Simulation summary

Within r2SCAN+rVV10, LaGaSe2 (C2, monoclinic) is found to have a ⟨V_Bader⟩(La) of 21.1 Å3, a ⟨V_Bader⟩(Ga) of 18.5 Å3 and a ⟨V_Bader⟩(Se) of 29.4 Å3.